formula & case & functional & remark & isotropic ⁶⁷Zn hyperfine coupling [MHz] & principal ⁶⁷Zn hyperfine value (smallest in size) [MHz] & principal ⁶⁷Zn hyperfine value (middle in size) [MHz] & principal ⁶⁷Zn hyperfine value (largest in size) [MHz] \\
\hline
a-InGaZnO (In:Ga:Zn = 1:1:4) & Zn atom (neighbours O at 1.95, 1.97 and 1.97 Å; nearest metal Zn at 2.72 Å; 2.11 Å from the defect) at an O vacancy (charge +1; the missing O was bonded to 4 Zn; nearest metals Zn at 1.8 Å, Zn at 2.1 Å, Zn at 3.1 Å, Zn at 3.2 Å and In at 3.4 Å) & HSE06 on r²SCAN geometries & not checked against measurements; a learned potential made the glass; it may ionize in a larger cell; the isotropic part lacks core polarization; this form is never the stable one in HSE06 & 266 & 256 & 257 & 285 \\
amorphous Ga-Zn oxide (Ga:Zn = 1:1) & Zn atom (neighbours O at 1.92, 1.99 and 2.04 Å; nearest metal Ga at 2.54 Å; 1.7 Å from the defect) at an O vacancy with one H 2.5 Å away (charge 0; as H on metal; the missing O was bonded to 1 Ga and 2 Zn; the metals nearest to the vacant site are Ga at 1.6 Å, Zn at 1.7 Å, Zn at 2.3 Å, Ga at 3.2 Å and Ga at 3.4 Å) & r²SCAN & not checked against measurements; a learned potential made the glass; the isotropic part lacks core polarization; this form is never the stable one in HSE06 & 363 & 348 & 352 & 388 \\
amorphous indium zinc oxide with an atomic In:Zn ratio of 1:1 & Zn atom (neighbours O at 1.87, 1.93 and 1.95 Å; nearest metal Zn at 2.69 Å; 4.74 Å from the defect) at an O vacancy holding one H (charge 0; as H on metal; the missing O was bonded to 1 In and 2 Zn; nearest metals Zn at 1.8 Å, Zn at 1.9 Å, In at 2.7 Å, Zn at 3.2 Å and Zn at 3.7 Å) & LAK on r²SCAN geometries & not checked against measurements; a learned potential made the glass; the isotropic part lacks core polarization; this form is never the stable one in HSE06 & -8.5 & 2.8 & -13.9 & -14.3 \\